| Compound | System | Functional | Remark | E_B(O 1s) (adsorbate-free surface E_vac = 0, calibrated to one experimental line) [eV] | XPS chemical shift of O 1s from the substrate component [eV] |
|---|---|---|---|---|---|
| aminated monoclinic HfO2(001), with 3.8 bridging NH2 and 3.8 bridging OH per nm² | O atom (bonded to H and C, and to Hf of the surface; accepting an H bond from N, donating an H bond to O) of intact adsorbed iPrOH, coverage 0.95 per nm² | PBEsol ΔSCF on r²SCAN+rVV10 geometries | its lab check passed, but had no case like this; the surface is metastable, as it has a lower form | 537.70 | 2.89 |